Simulation summary

Q: What does HSE06 ΔSCF on r2SCAN geometries give for P_Ga in ZB gallium monoarsenide (charge 0, atom: As with 3 Ga at 2.42 Å, 2.2 Å from the defect) (remark: such values missed their lab check; metastable, as the same atoms form a lower defect; one k-point can split like atoms by about 0.3 eV)?
A: The As 3d BE shift vs. pristine crystal is -0.72 eV.

Task: estimate the PBEsol ΔSCF on r2SCAN geometries result for V_As in cubic aluminium arsenide (charge +1, atom: As with 4 Al at 2.45 to 2.49 Å, 4.0 Å from the defect) (remark: such values missed their lab check).
Answer: As 3d BE shift vs. pristine crystal 0.30 eV